Simulation summary

At the RPBE ΔSCF on r2SCAN+rVV10 geometries level, a C atom (in C5H5Ru; bonded to H, 2 C and Ru; one of 5 alike) of the adsorbed product of the step RuCp2 → Ru(C5H5)* + C5H5* on bare Rh(111) (coverage 1.01 per nm²) (remark: not checked against measurements; the product may have lower forms) shows a work-function-corrected C 1s BE shift (adsorbate-free surface Φ added) relative to C bonded to H, 2 C and Ru in gas-phase Ru(C5H5)2 of -0.54 eV.